Computed values

elemental rhodium, Cu on a lattice site (CuRh) / RPBE (remark: the same calculation in PBEsol missed its lab check) / principal value of the isotropic elastic dipole tensor, P (positive = expansive): -1.9 eV